Computed values

Compound & Symmetry & Functional & Remark & Alloy formation enthalpy from the I4/mmm parent compounds PdAu$_{3}$ and PdCd$_{3}$ [meV atom⁻¹] \\
\hline
Pd$_{2}$Cd$_{5}$Au & Cmmm, #65 & r2SCAN+SOC & doubtful: the cell and its end members may not have kept one structure & -49.62 \\